{"compound": "amorphous indium-silver-tellurium-selenium (11 at.% In, 7 at.% Ag, 30 at.% Te and 52 at.% Se)", "method": "r2SCAN with HSE06's shift", "remark": "a learned potential made the glass", "n at 1550 nm": 4.160}
{"compound": "amorphous germanium-selenium (11 at.% Ge and 89 at.% Se)", "method": "r2SCAN with HSE06's shift", "remark": "a learned potential made the glass", "n at 1550 nm": 2.549}